Simulation summary

Within LAK with a full core hole on r²SCAN geometries, an O atom (neighbours Ga at 1.85 Å (which has 4 O), Zn at 1.93 Å (4 O), Zn at 2.09 Å (3 O), Zn at 2.13 Å (3 O); 3.22 Å from the defect) at an O vacancy (charge 0; the missing O was bonded to 1 Ga and 3 Zn; nearest metals Zn at 1.5 Å, Zn at 1.6 Å, Zn at 1.9 Å, Ga at 1.9 Å and Zn at 3.7 Å) in amorphous Ga-Zn oxide (Ga:Zn = 1:1) (remark: such values missed their lab check; a learned potential made the glass) is found to have an O K-edge NEXAFS onset shift referenced to the same atom without the defect of 0.04 eV and a ΔE_centroid (O K-edge XAS, relative to the same atom without the defect) of 0.34 eV.
Ru substituting for Ni at the Σ7 (321)[-111] symmetric tilt grain boundary in CsCl-type NiAl (most stable site, one solute atom per 0.92 nm²) was studied in r2SCAN meta-GGA, where its nearest Al neighbor distance of the Ru solute equals 2.45 Å, its nearest Ni neighbor distance of the Ru solute equals 2.77 Å, its Bader charge of the Ru solute equals -2.51 e and its Voronoi atomic volume of segregated Ru equals 13.6 Å3.
Within PBEsol ΔSCF on r²SCAN+rVV10 geometries, a Hf atom (bonded to 4 N, and to O of the surface) of intact adsorbed Hf(NMe2)4 on hydroxylated m-HfO2(-111) surface with terminal OH, bridging OH and H2O coverages of 2.3, 2.3 and 2.3 nm⁻² (0.76 nm⁻² coverage) (remark: its lab check passed, but had no case like this; at best metastable, as a reacted form is lower; a bond of the surface opens; less sure for a transition metal in a compound) is found to have an EB(Hf 4f7/2) − EB(substrate Hf 4f7/2) of -0.62 eV.
Within PBEsol ΔSCF on r²SCAN+rVV10 geometries, a surface Ti atom (bonded to 5 O, and to F of the adsorbate; 0.4 Å below the adsorbate-free surface's top heavy atom; one of 2 alike) beside reacted XeF2 (split into Xe (with no bond to the surface) and 2 × F (on Ti)) on bare anatase TiO2(101) (coverage 0.86 per nm²) (remark: its lab check passed, but had no case like this; other products may be lower; less sure, as electrons probably drifted into a level that the hole pulls down; less sure for a transition metal in a compound) is found to have an EB(Ti 2p3/2) − EB(substrate Ti 2p3/2) of 0.14 eV.
B-site-doped BAs (F-43m) with 5.7×10²⁰ Zn atoms per cm³ (1.56% of that sublattice) (periodically repeated neutral dopants, lattice constants fixed at the undoped r2SCAN values, no SOC) was studied in HSE06 on r²SCAN geometries (remark: not checked against measurements), where its depth of the Fermi level below the VBM equals 0.231 eV and its CBM position above EF equals 1.894 eV.
Within HSE06 hybrid DFT, a Se substitutional on As in cubic Al1 As4 In3 in P-43m, #215 (atomically ordered alloy) (remark: this method missed its lab check) is found to have a highest stable charge state of 1 e and a lowest stable charge state q of 0.00 e.
Within ωB97M-V/SMD//B3LYP-D4, the aqueous oxidation of the Si-H bond of Si-H on the dimer of a nine-atom cage cut from Si(100) and capped with H (a cluster model of silicon) by H2O2 with HCl (3 further explicit waters, etchant at 1 mol/L, its parts already together, one-step oxidation) (remark: this method missed its lab check; probably too high, as this functional overestimates saddles with a long O-O bond) is found to have a transition-state Gibbs free energy relative to separated reactants, Si-O and H-O formation, Si-H and O-O cleavage and H transfer at 25 °C of 134.6 kJ/mol.
A Pd substitutional on In in bixbyite diindium trioxide (charge 0, spin 1/2, on the In site with 6 O at a mean 2.18 Å, about Ci symmetry, nucleus: In with 6 O at 2.14 to 2.24 Å, 3.35 Å from the atom with the most spin, mean of 2 alike, the higher in axial coupling's size of 2 such) was studied in DD-PBE0 on HSE06 geometries, where its site spin magnetisation (Voronoi-cell integration) equals 0.000 electrons.
Within DFT-LDA, Ca/Hf co-doped SrTiO3 perovskite (6 Ca replacing Sr and 6 Hf replacing Ti per 8 f.u.) (one quasi-random atomic arrangement, lattice vectors frozen at their stress-free values, symmetry P1, pseudo-cubic axes a, b, c from shortest to longest, one domain at 0 K) (remark: not checked against measurements; the perovskite cell's tilts and polarity may come from its cation order; the cell is polar, so this may be a frozen ferroelectric's response; omits the quantum motion that keeps real SrTiO3 non-polar) is found to have an effective k value along a over ±1 MV/cm of 52.7, an a-axis polarisation induced by a field of 1 MV/cm in the less polarisable sense of 4.36 μC/cm², a stored energy density at 1 MV/cm along a (stiffer field polarity) of 2.13 J/cm³, an a-axis polarisation induced by a field of 1 MV/cm in the more polarisable sense of 4.79 μC/cm² and an a-axis stored energy density U at 1 MV/cm for the softer polarity of 2.40 J/cm³.
A Zr substitutional on Al next to a Cl substitutional on O in corundum (aluminum(III) oxide) (charge 0, spin 1, about C1 symmetry, nucleus: Al with 6 O at 1.82 to 2.00 Å, 3.72 Å from the atom with the most spin) was studied in HSE06 hybrid DFT (remark: the ground state is unsure), where its quadrupole coupling constant CQ(²⁷Al) equals -3.91 MHz, its asymmetry parameter of the electric-field-gradient (EFG) tensor equals 0.79, its site spin magnetisation (Voronoi-cell integration) equals 0.004 electrons, its l = 0 projected spin population in the atom's PAW sphere equals 0.002 electrons, its l = 1 component of the spin population in the atom's PAW sphere equals 0.002 electrons and its Nd↑ − Nd↓ in the atom's PAW sphere equals 0.001 electrons.
A S vacancy defect next to a W substitutional on Mo in 2H-moly disulfide in P6_3/mmc, #194 (2H polytype, at the measured lattice, charge 0, atom: S with 1 W at 2.38 Å and 2 Mo at 2.41 to 2.42 Å, 2.4 Å from the defect) was studied in PBEsol ΔSCF on r²SCAN geometries (remark: such values missed their lab check, which had only other elements), where its S 2p core-electron binding energy shift (ΔCEBE) relative to the pristine lattice equals 0.10 eV.
the aqueous cleavage of the Si-O bond of Si(OH)3-OAl(OH)3⁻ (a cluster model of a silicate of Al) by water (helped by H3PO4) (plus 3 explicit H2O, etchant conc. 1 M, proceeding associatively) was studied in ωB97M-V/SMD//B3LYP-D4 (remark: this method missed its lab check; the change with temperature is unreliable; the metal has fewer neighbors than in many solids, so may react far more easily than its film; the metal may hold too few waters; forms with a further bridge, which can be much lower, were left out), where its per-bond log10 TST rate (rate in s⁻¹) for 1 M etchant at T = 80 °C equals 1.8 and its per-bond log10 TST rate (rate in s⁻¹) for 1 M etchant at T = 160 °C equals 1.9.
The reaction Si-Si + NH3 → Si-NH2 + H-Si of one molecule with one Si-Si bond in SiOₓ glass (x = 1.75, simulated as Si40O70) (typical 2.35 Å Si–Si bond, attacked Si bonded to 3 O and 1 Si, leaving Si to 3 O and 1 Si at angles 102°, 103°, 132° to the bond, transition state) was studied in r²SCAN+rVV10 (remark: the glass is a bond-switching model; other bonds change too), where its imaginary frequency (rest of the glass fixed) equals 1252 1/cm, its d(Si_attacked–Si_leaving) equals 2.71 Å, its interatomic distance from the attacked Si center to the N of the reacting molecule equals 1.88 Å, its separation of the migrating hydrogen from the molecule-derived nitrogen equals 1.42 Å and its distance d(Si–H) between the leaving and transferred atoms equals 1.71 Å.
Within r2SCAN meta-GGA, H in an interstitial position in cubic NiSi2 (nickel disilicide) in Fm-3m, #225 (a further low-energy defect structure, 1 Ni adjacent to the H atom, which lies 1.57 Å from the closest ideal Ni site) (remark: rough, from a coarse k-mesh) is found to have a defect relaxation volume of 6.1 Å3.
An O atom (of a hydroxyl; neighbours Ga at 1.94 Å (which has 5 O), Ga at 2.02 Å (5 O); H at 0.974 Å; 0.97 Å from the defect) at interstitial H (charge +1; as a hydroxyl; nearest metals Ga at 2.4 Å, Ga at 2.5 Å, Ga at 2.9 Å, In at 3.0 Å and Ga at 3.1 Å) in amorphous indium gallium oxide with an atomic In:Ga ratio of 1:5 was studied in r2SCAN meta-GGA (remark: not checked against measurements; a learned potential made the glass; includes a lasting rearrangement of the glass; without the cell's charged background, about 0.2 eV higher per unit of positive charge; with the core hole its sign may differ), where its O 1s binding energy shift without final-state effects, relative to the O average in the defect-free film equals 0.64 eV and its initial-state chemical shift of the O 1s XPS binding energy from the same atom's defect-free value equals 0.93 eV.
Within rev-vdW-DF2, a bilayer of α-In2Se3-type Al2Se3 (fourfold side up) on α-In2Se3-type Al2Se3 (fourfold side down) in AbBcA BcAaB stacking (sites lettered from the bottom, anions in capitals) (remark: not checked against measurements) is found to have a frequency of the shearing vibration between rigid layers of 15.1 1/cm and an interlayer breathing frequency ωLB in the rigid-layer model of 26.4 1/cm.